Simulation summary

At the DFT-r2SCAN level, CuIn3Sb2Te2 (P-4m2) (remark: no self-trapped carrier was found) shows an electron self-trapping energy of 0.00 eV and a self-trapping energy of an electron on a metal or metalloid of 0.00 eV.
According to DFT-r2SCAN, TaNbO2N2 (P21) (remark: no self-trapped carrier was found) has an electron self-trapping energy of 0.00 eV and a self-trapping energy of an electron on a metal or metalloid of 0.00 eV.